Calculated properties

| formula | space group | case | functional | remark | initial-state O 1s binding-energy shift from the perfect crystal (one atom 1.2 Å from the defect's centre) [eV] | initial-state O 1s binding-energy shift from the perfect crystal (one atom 1.3 Å from the defect's centre) [eV] | initial-state O 1s binding-energy shift from the perfect crystal (one atom 2.4 Å from the defect's centre) [eV] | initial-state O 1s binding-energy shift from the perfect crystal (one atom 2.6 Å from the defect's centre, the lower in value of 2 sorts there) [eV] | initial-state O 1s binding-energy shift from the perfect crystal (one atom 2.6 Å from the defect's centre, the higher in value of 2 sorts there) [eV] | initial-state O 1s binding-energy shift from the perfect crystal (one atom 2.7 Å from the defect's centre) [eV] |
|---|---|---|---|---|---|---|---|---|---|---|
| monoclinic HfO2 | No. 14 | Lu–W complex (LuHf–WHf), in the q = +1 charge state | r²SCAN | such values missed their lab check | 0.80 | 1.27 | 1.51 | -0.20 | 0.38 | 0.08 |